Computed values

- amorphous phase of SiO2, one H2 molecule, in the ring of 9 Si and 9 O forming one cell's limiting constriction, whose centre lies 2.25 Å from the nearest atom of the undistorted network, shortest contact 2.18 Å for H···O: r2SCAN on r2SCAN+rVV10 geometries (remark: not checked against measurements; a learned potential made the glass) barrier to permeation (highest point of the easiest path through the glass, relative to the free gas) 0.40 eV, barrier to diffusion (highest point of the easiest path through the glass, relative to the lowest site) 0.44 eV